Relaxed structures from a DFT study of these cases:
- a layer of atomic N on the stepped Rh(211) surface; 9.9 N atoms/nm²
- subsurface interstitial N under the stepped Rh(211) surface
- inward diffusion of N at the stepped Rh(211) surface
- outward diffusion of N at the stepped Rh(211) surface
- the transition state for diffusion of N into the stepped Rh(211) surface

They can include metastable forms, forms that only their symmetry keeps from distorting, and reference structures, such as a clean host or a free molecule. Many lattices were held, and may come from another functional. Learned potentials proposed many of the starting structures, and made any amorphous part.

A slab (7 N and 56 Rh atoms), relaxed in rev-vdW-DF2 with the first 16 atoms held:
63
Lattice="8.5123 0 0 -1.7025 8.3403 0 0 0 23.6" pbc="T T F"
Rh 4.256 1.738 5.5
Rh 5.959 3.823 5.5
Rh -0.851 5.908 5.5
Rh 0.851 7.993 5.5
Rh 6.81 1.39 6.277
Rh 0 3.475 6.277
Rh 1.702 5.56 6.277
Rh 3.405 7.645 6.277
Rh 0.851 1.042 7.054
Rh 2.554 3.128 7.054
Rh 4.256 5.213 7.054
Rh 5.959 7.298 7.054
Rh 3.405 0.695 7.831
Rh 5.107 2.78 7.831
Rh 6.81 4.865 7.831
Rh 0 6.95 7.831
Rh 5.978 0.335 8.579
Rh 7.68 2.417 8.576
Rh 0.867 4.501 8.579
Rh 2.565 6.593 8.592
Rh 1.712 2.079 9.366
Rh 3.417 4.166 9.35
Rh 5.114 6.244 9.35
Rh -1.694 8.332 9.366
Rh 4.253 1.735 10.147
Rh 5.956 3.824 10.14
Rh -0.849 5.911 10.147
Rh 0.851 7.993 10.152
Rh 6.814 1.394 10.893
Rh -0.003 3.47 10.893
Rh 1.696 5.558 10.891
Rh 3.406 7.653 10.891
Rh 0.859 1.036 11.644
Rh 2.562 3.124 11.665
Rh 4.269 5.202 11.674
Rh 5.964 7.29 11.665
Rh 3.409 0.699 12.515
Rh 5.128 2.772 12.467
Rh 6.822 4.847 12.467
Rh -0.002 6.946 12.514
Rh 5.971 0.353 13.193
Rh 7.626 2.462 13.224
Rh 0.849 4.505 13.193
Rh 2.543 6.612 13.199
Rh 8.499 0.011 14.002
Rh 1.688 2.096 14.004
Rh 3.365 4.195 13.985
Rh 5.075 6.289 13.985
Rh 4.261 1.741 14.901
Rh -0.853 5.904 14.901
Rh 0.687 8.127 15.17
Rh 5.928 3.848 15.319
N 0.825 1.062 15.423
Rh 3.428 7.605 15.55
N 4.041 3.522 15.616
Rh 1.749 5.549 15.55
N 5.87 5.762 15.616
Rh 6.994 1.229 15.756
Rh 0.193 3.334 15.752
N 5.23 0.961 16.373
N 0.106 5.114 16.375
N 1.746 7.264 16.434
N 7.012 2.964 16.575

A slab (7 N and 56 Rh atoms), relaxed in rev-vdW-DF2 with the first 16 atoms held:
63
Lattice="8.5123 0 0 -1.7025 8.3403 0 0 0 23.6" pbc="T T F"
Rh 4.256 1.738 5.5
Rh 5.959 3.823 5.5
Rh -0.851 5.908 5.5
Rh 0.851 7.993 5.5
Rh 6.81 1.39 6.277
Rh 0 3.475 6.277
Rh 1.702 5.56 6.277
Rh 3.405 7.645 6.277
Rh 0.851 1.042 7.054
Rh 2.554 3.128 7.054
Rh 4.256 5.213 7.054
Rh 5.959 7.298 7.054
Rh 3.405 0.695 7.831
Rh 5.107 2.78 7.831
Rh 6.81 4.865 7.831
Rh 0 6.95 7.831
Rh 5.983 0.33 8.587
Rh 7.677 2.417 8.58
Rh 0.866 4.508 8.587
Rh 2.569 6.596 8.589
Rh 3.42 4.174 9.329
Rh 1.714 2.08 9.357
Rh 5.12 6.247 9.367
Rh -1.693 8.33 9.379
Rh 4.26 1.732 10.121
Rh 5.956 3.821 10.137
Rh 0.852 7.987 10.143
Rh -0.852 5.909 10.161
Rh 6.815 1.386 10.907
Rh 0.003 3.478 10.888
Rh 1.698 5.563 10.895
Rh 3.411 7.644 10.91
Rh 2.582 3.143 11.63
Rh 0.852 1.033 11.658
Rh 4.269 5.217 11.681
Rh 5.968 7.295 11.696
Rh 5.118 2.773 12.442
Rh 3.414 0.692 12.451
Rh 6.811 4.845 12.487
Rh -0.007 6.951 12.507
Rh 5.949 0.357 13.233
Rh 7.643 2.434 13.205
Rh 0.858 4.515 13.191
Rh 2.531 6.617 13.237
Rh 1.725 2.108 13.889
Rh 3.366 4.206 13.986
Rh 5.06 6.246 14.051
Rh 0.028 0.061 14.187
Rh 4.242 1.719 14.797
Rh 5.976 3.753 14.939
Rh -0.735 5.636 15.035
Rh 0.817 8.109 15.07
N 6.396 6.851 15.236
N 1.142 1.152 15.456
N 4.172 3.425 15.532
Rh 1.804 5.503 15.64
Rh 3.513 7.585 15.711
Rh 6.836 1.28 15.811
Rh 0.277 3.088 15.819
N 6.943 3.047 16.423
N 1.802 7.248 16.423
N 0.224 4.899 16.488
N 4.818 8.153 16.827

A slab (7 N and 56 Rh atoms), relaxed in rev-vdW-DF2 with the first 16 atoms held:
63
Lattice="8.5123 0 0 -1.7025 8.3403 0 0 0 23.6" pbc="T T F"
Rh 4.256 1.738 5.5
Rh 5.959 3.823 5.5
Rh -0.851 5.908 5.5
Rh 0.851 7.993 5.5
Rh 6.81 1.39 6.277
Rh 0 3.475 6.277
Rh 1.702 5.56 6.277
Rh 3.405 7.645 6.277
Rh 0.851 1.042 7.054
Rh 2.554 3.128 7.054
Rh 4.256 5.213 7.054
Rh 5.959 7.298 7.054
Rh 3.405 0.695 7.831
Rh 5.107 2.78 7.831
Rh 6.81 4.865 7.831
Rh 0 6.95 7.831
Rh 5.978 0.335 8.583
Rh 7.677 2.416 8.583
Rh 0.865 4.51 8.591
Rh 2.564 6.591 8.59
Rh 3.41 4.166 9.319
Rh 1.712 2.076 9.357
Rh 5.119 6.248 9.357
Rh -1.691 8.331 9.374
Rh 4.254 1.738 10.137
Rh 5.957 3.825 10.137
Rh -0.846 5.911 10.158
Rh 0.849 7.987 10.158
Rh 6.812 1.388 10.902
Rh 0.002 3.471 10.89
Rh 1.694 5.567 10.921
Rh 3.409 7.645 10.89
Rh 2.57 3.136 11.643
Rh 4.251 5.195 11.643
Rh 0.858 1.033 11.663
Rh 5.969 7.293 11.663
Rh 3.435 0.694 12.472
Rh 5.111 2.777 12.471
Rh 6.817 4.836 12.472
Rh -0.013 6.961 12.544
Rh 5.96 0.349 13.197
Rh 7.659 2.431 13.197
Rh 0.817 4.521 13.227
Rh 2.543 6.636 13.227
Rh 1.747 2.084 13.931
Rh 5.118 6.212 13.931
Rh 3.337 4.226 13.97
Rh 8.469 0.036 14.187
Rh 4.298 1.682 14.945
Rh 6.021 3.792 14.945
Rh -1.004 5.927 15.091
Rh 0.802 8.138 15.09
N 1.057 1.138 15.453
N 4.207 3.515 15.478
N 5.906 7.077 15.453
Rh 1.675 5.582 15.55
Rh 6.846 1.361 15.76
Rh 0.304 3.19 15.8
Rh 3.745 7.405 15.8
N 0.065 5.025 16.345
N 1.899 7.272 16.344
N 5.159 0.866 16.435
N 6.994 3.113 16.435

A slab (7 N and 56 Rh atoms), relaxed in rev-vdW-DF2 with the first 16 atoms held:
63
Lattice="8.5123 0 0 -1.7025 8.3403 0 0 0 23.6" pbc="T T F"
Rh 4.256 1.738 5.5
Rh 5.959 3.823 5.5
Rh -0.851 5.908 5.5
Rh 0.851 7.993 5.5
Rh 6.81 1.39 6.277
Rh 0 3.475 6.277
Rh 1.702 5.56 6.277
Rh 3.405 7.645 6.277
Rh 0.851 1.042 7.054
Rh 2.554 3.128 7.054
Rh 4.256 5.213 7.054
Rh 5.959 7.298 7.054
Rh 3.405 0.695 7.831
Rh 5.107 2.78 7.831
Rh 6.81 4.865 7.831
Rh 0 6.95 7.831
Rh 5.98 0.332 8.582
Rh 7.681 2.415 8.582
Rh 0.863 4.51 8.587
Rh 2.563 6.592 8.587
Rh 3.409 4.167 9.321
Rh 1.713 2.076 9.361
Rh 5.119 6.247 9.361
Rh -1.691 8.331 9.379
Rh 4.257 1.738 10.134
Rh 5.958 3.822 10.134
Rh -0.841 5.908 10.158
Rh 0.853 7.983 10.158
Rh 6.822 1.38 10.907
Rh 0.005 3.474 10.892
Rh 1.696 5.565 10.925
Rh 3.407 7.641 10.892
Rh 0.858 1.034 11.667
Rh 2.572 3.14 11.652
Rh 4.248 5.192 11.652
Rh 5.968 7.293 11.666
Rh 5.118 2.771 12.437
Rh 3.417 0.699 12.458
Rh 6.808 4.852 12.458
Rh -0.004 6.953 12.542
Rh 5.962 0.359 13.23
Rh 7.651 2.427 13.23
Rh 0.847 4.518 13.231
Rh 2.552 6.607 13.231
Rh 1.739 2.084 13.939
Rh 5.116 6.22 13.939
Rh 3.364 4.203 14.065
Rh 8.49 0.018 14.227
Rh 4.298 1.669 14.816
Rh 6.034 3.796 14.816
Rh -1.018 5.911 15.1
Rh 0.815 8.156 15.1
N 1.059 1.145 15.471
N 4.332 3.413 15.524
N 5.9 7.073 15.471
Rh 0.129 3.214 15.592
Rh 1.641 5.611 15.607
Rh 3.687 7.571 15.592
Rh 6.769 1.424 15.699
N 0.024 4.896 16.34
N 2.018 7.339 16.34
N 6.393 1.727 17.563
N 6.178 1.899 18.656

A slab (7 N and 56 Rh atoms), relaxed in rev-vdW-DF2 with the first 16 atoms held:
63
Lattice="8.5123 0 0 -1.7025 8.3403 0 0 0 23.6" pbc="T T F"
Rh 4.256 1.738 5.5
Rh 5.959 3.823 5.5
Rh -0.851 5.908 5.5
Rh 0.851 7.993 5.5
Rh 6.81 1.39 6.277
Rh 0 3.475 6.277
Rh 1.702 5.56 6.277
Rh 3.405 7.645 6.277
Rh 0.851 1.042 7.054
Rh 2.554 3.128 7.054
Rh 4.256 5.213 7.054
Rh 5.959 7.298 7.054
Rh 3.405 0.695 7.831
Rh 5.107 2.78 7.831
Rh 6.81 4.865 7.831
Rh 0 6.95 7.831
Rh 5.978 0.334 8.585
Rh 7.674 2.417 8.581
Rh 0.869 4.506 8.585
Rh 2.565 6.592 8.588
Rh 3.425 4.173 9.34
Rh 1.718 2.085 9.363
Rh 5.113 6.242 9.362
Rh -1.695 8.332 9.37
Rh 4.257 1.747 10.141
Rh -0.843 5.911 10.14
Rh 0.85 7.995 10.138
Rh 5.958 3.833 10.155
Rh 6.806 1.398 10.908
Rh 0 3.474 10.882
Rh 1.704 5.562 10.901
Rh 3.409 7.645 10.898
Rh 0.857 1.041 11.645
Rh 2.585 3.132 11.662
Rh 4.251 5.21 11.707
Rh 5.962 7.306 11.659
Rh 3.418 0.692 12.456
Rh 5.121 2.785 12.484
Rh 6.897 4.854 12.482
Rh 0.006 6.965 12.493
Rh 5.954 0.352 13.193
Rh 7.649 2.44 13.227
Rh 0.883 4.492 13.178
Rh 2.509 6.589 13.242
Rh 0.009 0.023 14.012
Rh 1.698 2.081 13.965
Rh 3.353 4.156 14.104
Rh 5.04 6.299 14.052
N 6.54 5.147 14.341
Rh 4.213 1.577 14.835
Rh 0.682 7.998 15.076
Rh 5.936 3.566 15.292
N 0.999 1.04 15.407
Rh 1.479 5.455 15.535
N 4.054 3.25 15.632
Rh 6.827 1 15.722
Rh 3.398 7.454 15.665
Rh 0.137 3.08 15.841
Rh 7.012 6.132 15.908
N 5.316 7.419 16.021
N -0.115 4.897 16.358
N 1.721 7.17 16.428
N 6.94 2.6 16.668

A slab (7 N and 56 Rh atoms), relaxed in rev-vdW-DF2 with the first 16 atoms held:
63
Lattice="8.5123 0 0 -1.7025 8.3403 0 0 0 23.6" pbc="T T F"
Rh 4.256 1.738 5.5
Rh 5.959 3.823 5.5
Rh -0.851 5.908 5.5
Rh 0.851 7.993 5.5
Rh 6.81 1.39 6.277
Rh 0 3.475 6.277
Rh 1.702 5.56 6.277
Rh 3.405 7.645 6.277
Rh 0.851 1.042 7.054
Rh 2.554 3.128 7.054
Rh 4.256 5.213 7.054
Rh 5.959 7.298 7.054
Rh 3.405 0.695 7.831
Rh 5.107 2.78 7.831
Rh 6.81 4.865 7.831
Rh 0 6.95 7.831
Rh 5.978 0.332 8.592
Rh 7.678 2.417 8.576
Rh 0.87 4.509 8.58
Rh 2.571 6.593 8.585
Rh 3.416 4.168 9.338
Rh 1.723 2.084 9.364
Rh 5.118 6.242 9.363
Rh -1.691 8.338 9.378
Rh 4.256 1.738 10.138
Rh 5.953 3.809 10.132
Rh -0.83 5.912 10.128
Rh 0.857 7.995 10.143
Rh 6.814 1.387 10.909
Rh 0.02 3.462 10.856
Rh 1.708 5.565 10.905
Rh 3.408 7.651 10.911
Rh 0.851 1.049 11.683
Rh 2.566 3.137 11.688
Rh 4.256 5.2 11.689
Rh 5.969 7.301 11.672
Rh 6.781 4.907 12.408
Rh 3.413 0.698 12.486
Rh 5.106 2.756 12.473
Rh 0.028 6.985 12.468
Rh 5.975 0.339 13.232
Rh 7.661 2.443 13.221
Rh 0.843 4.55 13.249
Rh 2.555 6.58 13.226
Rh 1.685 2.104 14.024
Rh 5.161 6.191 14.029
Rh 3.383 4.188 14.089
N 7.556 4.415 14.087
Rh -1.622 8.289 14.121
Rh 4.247 1.616 14.837
Rh 5.986 3.576 15.137
Rh 0.835 8.006 15.11
N 1.145 1.005 15.503
Rh -1.137 5.842 15.528
N 4.139 3.31 15.61
N 5.726 7.322 15.556
Rh 3.522 7.466 15.577
Rh 6.857 1.061 15.717
Rh 1.574 5.396 15.655
Rh 0.376 2.764 16.315
N 1.907 7.12 16.413
N 0.071 4.673 16.47
N 6.979 2.686 16.554

A slab (7 N and 56 Rh atoms), relaxed in rev-vdW-DF2 with the first 16 atoms held:
63
Lattice="8.5123 0 0 -1.7025 8.3403 0 0 0 23.6" pbc="T T F"
Rh 4.256 1.738 5.5
Rh 5.959 3.823 5.5
Rh -0.851 5.908 5.5
Rh 0.851 7.993 5.5
Rh 6.81 1.39 6.277
Rh 0 3.475 6.277
Rh 1.702 5.56 6.277
Rh 3.405 7.645 6.277
Rh 0.851 1.042 7.054
Rh 2.554 3.128 7.054
Rh 4.256 5.213 7.054
Rh 5.959 7.298 7.054
Rh 3.405 0.695 7.831
Rh 5.107 2.78 7.831
Rh 6.81 4.865 7.831
Rh 0 6.95 7.831
Rh 5.976 0.333 8.59
Rh 7.672 2.416 8.578
Rh 0.871 4.499 8.584
Rh 2.568 6.594 8.586
Rh 3.419 4.175 9.339
Rh 0.012 -0.001 9.371
Rh 1.717 2.083 9.361
Rh 5.111 6.241 9.364
Rh 4.252 1.742 10.144
Rh 5.948 3.823 10.138
Rh -0.833 5.895 10.113
Rh 0.855 7.997 10.132
Rh 6.81 1.399 10.915
Rh -0.008 3.471 10.893
Rh 1.695 5.556 10.904
Rh 3.402 7.646 10.913
Rh 5.939 7.323 11.641
Rh 0.874 1.064 11.651
Rh 2.573 3.132 11.659
Rh 4.228 5.182 11.688
Rh 3.419 0.698 12.483
Rh 5.113 2.773 12.488
Rh 6.824 4.754 12.504
Rh 0.093 6.965 12.507
Rh 5.945 0.359 13.243
Rh 7.641 2.41 13.247
Rh 0.875 4.478 13.201
N 6.829 6.57 13.22
Rh 2.557 6.606 13.262
Rh 1.713 2.093 13.977
Rh 5.074 6.202 14.048
Rh 3.332 4.212 14.078
Rh 0.055 0.016 14.193
Rh 4.289 1.712 14.848
Rh 5.987 3.822 15.171
Rh 0.808 8.16 15.194
N 1.072 1.132 15.486
Rh 1.458 5.598 15.541
N 4.18 3.419 15.59
Rh 0.102 3.318 15.692
Rh 3.539 7.522 15.666
Rh 6.859 1.186 15.775
N -0.334 5.167 15.982
Rh 6.709 6.365 16.145
N 5.314 7.676 16.383
N 1.869 7.233 16.462
N 6.92 2.871 16.569

A slab (7 N and 56 Rh atoms), relaxed in rev-vdW-DF2 with the first 16 atoms held:
63
Lattice="8.5123 0 0 -1.7025 8.3403 0 0 0 23.6" pbc="T T F"
Rh 4.256 1.738 5.5
Rh 5.959 3.823 5.5
Rh -0.851 5.908 5.5
Rh 0.851 7.993 5.5
Rh 6.81 1.39 6.277
Rh 0 3.475 6.277
Rh 1.702 5.56 6.277
Rh 3.405 7.645 6.277
Rh 0.851 1.042 7.054
Rh 2.554 3.128 7.054
Rh 4.256 5.213 7.054
Rh 5.959 7.298 7.054
Rh 3.405 0.695 7.831
Rh 5.107 2.78 7.831
Rh 6.81 4.865 7.831
Rh 0 6.95 7.831
Rh 5.99 0.321 8.583
Rh 7.674 2.409 8.566
Rh 0.867 4.509 8.57
Rh 2.576 6.596 8.581
Rh 3.414 4.162 9.323
Rh 1.721 2.074 9.351
Rh 5.111 6.238 9.373
Rh -1.687 8.334 9.383
Rh 4.267 1.723 10.132
Rh 5.942 3.819 10.144
Rh -0.858 5.923 10.155
Rh 0.856 7.999 10.154
Rh 6.811 1.371 10.895
Rh -0.072 3.431 10.876
Rh 1.722 5.663 10.924
Rh 3.416 7.651 10.918
Rh 0.859 1.003 11.701
Rh 2.641 3.095 11.707
Rh 4.28 5.217 11.713
Rh 5.97 7.287 11.692
N 1.163 4.257 12.087
Rh 3.433 0.694 12.49
Rh 5.132 2.78 12.471
Rh 6.796 4.856 12.495
Rh -0.003 6.952 12.561
Rh 5.981 0.345 13.233
Rh 7.655 2.408 13.206
Rh 2.553 6.622 13.32
Rh 0.573 4.585 13.839
Rh 1.696 2.115 14.012
Rh 5.187 6.223 14.018
Rh 3.328 4.235 14.148
Rh -1.642 8.337 14.219
Rh 4.337 1.733 14.83
Rh 6.122 3.85 14.957
Rh 0.907 8.185 15.169
N 1.138 1.106 15.532
N 4.344 3.467 15.535
Rh 6.882 1.379 15.648
Rh -1.052 6.029 15.55
N 5.805 7.237 15.565
Rh 3.73 7.615 15.644
Rh 1.704 5.705 15.885
Rh 0.413 3.126 16.1
N 7.026 2.996 16.466
N 2.084 7.459 16.489
N 0.111 4.973 16.579

A slab (7 N and 56 Rh atoms), relaxed in rev-vdW-DF2 with the first 16 atoms held:
63
Lattice="8.5123 0 0 -1.7025 8.3403 0 0 0 23.6" pbc="T T F"
Rh 4.256 1.738 5.5
Rh 5.959 3.823 5.5
Rh -0.851 5.908 5.5
Rh 0.851 7.993 5.5
Rh 6.81 1.39 6.277
Rh 0 3.475 6.277
Rh 1.702 5.56 6.277
Rh 3.405 7.645 6.277
Rh 0.851 1.042 7.054
Rh 2.554 3.128 7.054
Rh 4.256 5.213 7.054
Rh 5.959 7.298 7.054
Rh 3.405 0.695 7.831
Rh 5.107 2.78 7.831
Rh 6.81 4.865 7.831
Rh 0 6.95 7.831
Rh 5.978 0.336 8.587
Rh 7.676 2.42 8.583
Rh 0.86 4.506 8.587
Rh 2.569 6.598 8.587
Rh 3.419 4.16 9.297
Rh 1.713 2.078 9.353
Rh 5.116 6.244 9.357
Rh -1.695 8.334 9.377
Rh 4.257 1.744 10.139
Rh 5.952 3.817 10.154
Rh -0.854 5.906 10.159
Rh 0.85 7.995 10.16
Rh 6.818 1.386 10.908
Rh -0.021 3.457 10.898
Rh 1.658 5.597 10.876
Rh 3.425 7.674 10.899
Rh 0.863 1.034 11.676
Rh 2.564 3.082 11.652
Rh 4.303 5.207 11.659
Rh 5.967 7.284 11.676
Rh 3.43 0.698 12.478
Rh 5.126 2.76 12.507
Rh 6.808 4.84 12.504
N 2.486 4.892 12.545
Rh -0.039 6.982 12.532
Rh 5.997 0.353 13.221
Rh 7.672 2.419 13.211
Rh 0.728 4.52 13.415
Rh 2.544 6.703 13.373
Rh 1.742 2.05 13.993
Rh 5.17 6.207 14
Rh -1.669 8.337 14.191
Rh 3.325 4.221 14.373
Rh 4.354 1.598 14.87
Rh 6.055 3.762 14.979
Rh 0.829 8.177 15.191
Rh -1.02 5.918 15.252
N 1.066 1.123 15.516
N 5.903 7.129 15.519
N 4.319 3.287 15.648
Rh 6.894 1.317 15.687
Rh 3.78 7.537 15.711
Rh 1.634 5.696 15.793
Rh 0.292 3.225 15.859
N 2.077 7.44 16.43
N 6.985 2.952 16.487
N 0.057 5.023 16.519

A slab (7 N and 56 Rh atoms), relaxed in rev-vdW-DF2 with the first 16 atoms held:
63
Lattice="8.5123 0 0 -1.7025 8.3403 0 0 0 23.6" pbc="T T F"
Rh 4.256 1.738 5.5
Rh 5.959 3.823 5.5
Rh -0.851 5.908 5.5
Rh 0.851 7.993 5.5
Rh 6.81 1.39 6.277
Rh 0 3.475 6.277
Rh 1.702 5.56 6.277
Rh 3.405 7.645 6.277
Rh 0.851 1.042 7.054
Rh 2.554 3.128 7.054
Rh 4.256 5.213 7.054
Rh 5.959 7.298 7.054
Rh 3.405 0.695 7.831
Rh 5.107 2.78 7.831
Rh 6.81 4.865 7.831
Rh 0 6.95 7.831
Rh 5.976 0.334 8.583
Rh 7.68 2.418 8.581
Rh 0.861 4.505 8.598
Rh 2.567 6.592 8.574
Rh 3.413 4.16 9.33
Rh 1.714 2.079 9.36
Rh 5.109 6.244 9.355
Rh -1.693 8.332 9.379
Rh 4.252 1.743 10.138
Rh 5.959 3.824 10.141
Rh -0.847 5.904 10.149
Rh 0.857 7.99 10.147
Rh 6.812 1.381 10.903
Rh -0.01 3.469 10.904
Rh 1.709 5.555 10.888
Rh 3.405 7.652 10.9
Rh 0.855 1.03 11.67
Rh 2.557 3.126 11.675
Rh 4.253 5.201 11.667
Rh 5.955 7.283 11.656
Rh 5.126 2.789 12.436
Rh 3.401 0.704 12.467
Rh 6.805 4.851 12.503
Rh 0.019 6.933 12.468
Rh 7.662 2.445 13.211
Rh 0.856 4.52 13.218
Rh 2.53 6.629 13.19
Rh 5.983 0.353 13.265
Rh 1.672 2.079 14.048
Rh 3.34 4.213 14.022
Rh 5.071 6.242 13.989
Rh -1.629 8.244 14.053
Rh 4.305 1.78 14.822
Rh 5.983 3.797 14.948
Rh -0.851 5.936 15.044
Rh 0.944 8.155 15.121
N 5.838 0.651 15.206
N 1.048 0.958 15.494
N 6.067 7.004 15.467
N 4.187 3.49 15.583
Rh 0.155 3.559 15.634
Rh 1.897 5.744 15.603
Rh 7.55 1.201 16.008
Rh 4.094 7.338 16.18
N 6.992 2.96 16.332
N 0.265 5.282 16.439
N 2.217 7.468 16.356

A slab (7 N and 56 Rh atoms), relaxed in rev-vdW-DF2 with the first 16 atoms held:
63
Lattice="8.5123 0 0 -1.7025 8.3403 0 0 0 23.6" pbc="T T F"
Rh 4.256 1.738 5.5
Rh 5.959 3.823 5.5
Rh -0.851 5.908 5.5
Rh 0.851 7.993 5.5
Rh 6.81 1.39 6.277
Rh 0 3.475 6.277
Rh 1.702 5.56 6.277
Rh 3.405 7.645 6.277
Rh 0.851 1.042 7.054
Rh 2.554 3.128 7.054
Rh 4.256 5.213 7.054
Rh 5.959 7.298 7.054
Rh 3.405 0.695 7.831
Rh 5.107 2.78 7.831
Rh 6.81 4.865 7.831
Rh 0 6.95 7.831
Rh 5.976 0.334 8.584
Rh 7.674 2.421 8.581
Rh 0.868 4.503 8.588
Rh 2.563 6.593 8.59
Rh 3.421 4.175 9.34
Rh 1.718 2.08 9.362
Rh 5.11 6.243 9.354
Rh -1.693 8.336 9.367
Rh 4.253 1.738 10.141
Rh -0.847 5.901 10.131
Rh 0.847 7.983 10.149
Rh 5.955 3.828 10.154
Rh 6.812 1.395 10.9
Rh -0.006 3.476 10.897
Rh 1.691 5.566 10.916
Rh 3.403 7.644 10.902
Rh 0.869 1.046 11.642
Rh 2.585 3.131 11.648
Rh 5.945 7.315 11.62
Rh 4.243 5.203 11.68
Rh 3.417 0.678 12.466
Rh 5.127 2.769 12.474
Rh 6.838 4.809 12.552
Rh -0.016 6.927 12.558
Rh 5.955 0.35 13.203
Rh 7.659 2.412 13.224
Rh 0.9 4.467 13.208
Rh 2.533 6.607 13.254
N 7.114 6.276 13.908
Rh 1.746 2.094 13.953
Rh 5.112 6.259 13.957
Rh 0.064 0.042 14.089
Rh 3.377 4.209 14.057
Rh 4.298 1.676 14.835
Rh 6.035 3.766 15.099
Rh 0.796 8.121 15.184
N 1.071 1.128 15.448
N 4.225 3.394 15.559
Rh 1.591 5.558 15.557
Rh 3.566 7.516 15.637
Rh 6.891 1.144 15.737
Rh 0.176 3.24 15.727
Rh 6.954 6.261 15.874
N -0.116 5.056 16.176
N 5.378 7.605 16.234
N 6.94 2.83 16.531
N 1.9 7.246 16.452

A slab (7 N and 56 Rh atoms), relaxed in rev-vdW-DF2 with the first 16 atoms held:
63
Lattice="8.5123 0 0 -1.7025 8.3403 0 0 0 23.6" pbc="T T F"
Rh 4.256 1.738 5.5
Rh 5.959 3.823 5.5
Rh -0.851 5.908 5.5
Rh 0.851 7.993 5.5
Rh 6.81 1.39 6.277
Rh 0 3.475 6.277
Rh 1.702 5.56 6.277
Rh 3.405 7.645 6.277
Rh 0.851 1.042 7.054
Rh 2.554 3.128 7.054
Rh 4.256 5.213 7.054
Rh 5.959 7.298 7.054
Rh 3.405 0.695 7.831
Rh 5.107 2.78 7.831
Rh 6.81 4.865 7.831
Rh 0 6.95 7.831
Rh 5.978 0.334 8.584
Rh 7.674 2.417 8.581
Rh 0.869 4.506 8.585
Rh 2.565 6.592 8.588
Rh 3.425 4.173 9.34
Rh 1.718 2.085 9.363
Rh 5.113 6.242 9.361
Rh -1.695 8.331 9.369
Rh 4.257 1.747 10.141
Rh -0.843 5.911 10.14
Rh 0.851 7.995 10.138
Rh 5.958 3.833 10.155
Rh 6.805 1.397 10.909
Rh 0 3.473 10.882
Rh 1.702 5.561 10.901
Rh 3.408 7.644 10.898
Rh 0.857 1.04 11.645
Rh 2.583 3.13 11.662
Rh 4.248 5.209 11.703
Rh 5.961 7.306 11.658
Rh 3.419 0.691 12.457
Rh 5.12 2.784 12.483
Rh 6.897 4.853 12.481
Rh 0.005 6.966 12.493
Rh 5.955 0.349 13.195
Rh 7.646 2.44 13.227
Rh 0.881 4.492 13.18
Rh 2.507 6.589 13.244
Rh 0.008 0.02 14.011
Rh 1.697 2.08 13.967
Rh 5.035 6.289 14.038
Rh 3.351 4.153 14.099
N 6.535 5.148 14.342
Rh 4.215 1.573 14.838
Rh 0.68 8.002 15.078
Rh 5.934 3.565 15.294
N 0.99 1.041 15.406
Rh 1.487 5.463 15.534
N 4.052 3.249 15.63
Rh 6.846 1.005 15.735
Rh 3.415 7.458 15.664
Rh 0.132 3.099 15.828
Rh 6.979 6.145 15.912
N 5.316 7.436 16.073
N -0.122 4.92 16.336
N 1.734 7.178 16.421
N 6.946 2.613 16.673

A slab (7 N and 56 Rh atoms), relaxed in rev-vdW-DF2 with the first 16 atoms held:
63
Lattice="8.5123 0 0 -1.7025 8.3403 0 0 0 23.6" pbc="T T F"
Rh 4.256 1.738 5.5
Rh 5.959 3.823 5.5
Rh -0.851 5.908 5.5
Rh 0.851 7.993 5.5
Rh 6.81 1.39 6.277
Rh 0 3.475 6.277
Rh 1.702 5.56 6.277
Rh 3.405 7.645 6.277
Rh 0.851 1.042 7.054
Rh 2.554 3.128 7.054
Rh 4.256 5.213 7.054
Rh 5.959 7.298 7.054
Rh 3.405 0.695 7.831
Rh 5.107 2.78 7.831
Rh 6.81 4.865 7.831
Rh 0 6.95 7.831
Rh 5.98 0.333 8.589
Rh 7.675 2.418 8.585
Rh 0.878 4.5 8.557
Rh 2.57 6.598 8.591
Rh 3.41 4.159 9.33
Rh 0.01 -0.001 9.387
Rh 1.72 2.085 9.369
Rh 5.107 6.245 9.372
Rh 4.259 1.738 10.138
Rh 5.925 3.804 10.14
Rh -0.881 5.94 10.096
Rh 0.866 8.019 10.149
Rh 6.812 1.384 10.917
Rh 0.006 3.409 10.898
Rh 1.784 5.581 10.908
Rh 3.416 7.653 10.916
Rh 0.869 1.026 11.687
Rh 2.607 3.11 11.692
Rh 4.26 5.19 11.695
Rh 5.948 7.314 11.693
N -0.004 5.284 11.782
Rh 3.445 0.693 12.481
Rh 5.127 2.76 12.491
Rh 6.744 4.822 12.576
Rh 0 7.043 12.691
Rh 5.972 0.351 13.252
Rh 7.658 2.373 13.251
Rh 2.594 6.629 13.302
Rh 0.868 4.475 13.388
Rh 1.724 2.046 13.975
Rh 5.125 6.221 14.008
Rh 3.36 4.194 14.095
Rh 8.5 0.01 14.305
Rh 4.291 1.647 14.864
Rh 6.004 3.8 15.004
Rh 0.815 8.172 15.23
Rh -1.025 5.927 15.306
N 1.083 1.165 15.55
N 4.228 3.375 15.576
N 5.872 7.086 15.564
Rh 6.806 1.382 15.694
Rh 1.698 5.645 15.679
Rh 3.752 7.56 15.709
Rh 0.259 3.23 15.828
N 2.06 7.39 16.425
N 6.947 3.009 16.514
N 0.12 5.034 16.496
